Within PBEsol, BaTiO3 (Amm2) (+0.5% biaxial strain in the (001) plane) is found to have a calculated VBM–CBM gap of 2.34 eV. Measurements on unstrained BaTiO3 (P4mm) find a band gap of 3.1 eV (single crystal).

Within PBE, ilmenite-type ZnTiO3 (R-3) (remark: without LO-TO splitting) is found to have a highest optical phonon frequency at Γ of 671 cm⁻¹.

tetragonal Al4 Ce1 (I4/mmm) was studied in PBEsol, where its maximum site-projected spin moment equals 0.521 μB.

Within PBEsol, rhombohedral Au3 Fe3 O8 (R32) (-1% biaxial strain in the (0001) plane) is found to have a density of states within about 0.4 eV of the Fermi energy of 0.591 states/eV per atom, a spin polarization near the Fermi level of -56.40 % and a maximum site-projected spin moment of 2.418 μB.